Simulation summary

When a single Si vacancy on WSi2(110) (C11b structure, Si/W termination) (unreconstructed surface) is calculated with DFT (PBEsol) (remark: the same calculation in r2SCAN missed its lab check on pure metals' adatoms; this ideal face wouldn't be stable in equilibrium; may not be converged with the cell's size), the activation energy of diffusion, formation plus migration (along [-110], stoichiometric crystal at 300 °C) is 2.18 eV and the activation energy of diffusion, formation plus migration (across [-110], stoichiometric crystal at 300 °C) is 2.18 eV.